Computed values

formula & space group & case & functional & lowest optical phonon at the zone centre (negative if imaginary) [cm⁻¹] \\
\hline
Ba2AlPSe6 & P4/mmm & - & PET-OMat-S (machine-learned potential) & -310.1 \\
hexagonal TiB$_2$ & - & 16 GPa & CHGNet 0.3.0 (machine-learned potential) & 234.9 \\
NiAs-type NiTe & - & uniaxial strain ∥ [0001]: -2% & DFT-LDA & 99.68 \\
Al$_2$Ga$_3$InN$_6$ & #8 & - & MACE-MPA-0 (machine-learned potential) & 107.8 \\